First-principles data

[r2SCAN+rVV10 with HSE06 band edges] tetragonal ZnSnAs2(110)/hexagonal MoS2(0001) heterojunction: Ev(ZnSnAs2) - Ev(MoS2) = 0.495 eV, Ec(ZnSnAs2) - Ec(MoS2) = -0.308 eV
[r2SCAN+rVV10 with HSE06 band edges] tetragonal Pb2ZrTiO6(110) [perovskite (100)]/tetragonal XeF2(101) heterojunction: Ev(Pb2ZrTiO6) - Ev(XeF2) = 2.81 eV
[r2SCAN+rVV10 with HSE06 band edges] rock-salt KH(110)/tetragonal AgGaSe2(101) heterojunction: Ev(KH) - Ev(AgGaSe2) = -0.768 eV, Ec(KH) - Ec(AgGaSe2) = 2.35 eV
[r2SCAN+rVV10 with HSE06 band edges] tetragonal AuI(001)/cubic InP(110) heterojunction, lattice match 2: Ev(AuI) - Ev(InP) = 0.335 eV, Ec(AuI) - Ec(InP) = 1.05 eV